DFT results

[DFT-PBEsol] Co-doped Σ11 (332)[1-10] symmetric tilt grain boundary in fcc Cu, one solute per 1.20 nm² of boundary area (remark: the same calculation in r2SCAN missed its lab check): min E_seg vs. substitutional solute in bulk Cu (E_seg < 0: segregation favored) = 0.01 eV